DFT results

Calculations on Y2GeSiO7 (Cm) with r2SCAN meta-GGA yield a heat of formation of -3.2 eV atom⁻¹.
With optB86b-vdW, we obtain for Ti2Si3C3Sn2 (R3m) (remark: doubtful: it includes the strain energy of another functional's geometry) a heat of formation of 0.3 eV atom⁻¹.
Calculations on Fe₃PtNi intermetallic (P4mm, tetragonal) with DFT (PBE) (remark: doubtful: it includes the strain energy of another functional's geometry) yield a heat of formation of 0.0 eV atom⁻¹.
Calculations on Hf₄Se₅Te₃ (Cm, monoclinic) (Cm ordering, 33% unlike pairs) with optB88-vdW (remark: doubtful: it includes the strain energy of another functional's geometry) yield a heat of formation of -1.2 eV atom⁻¹.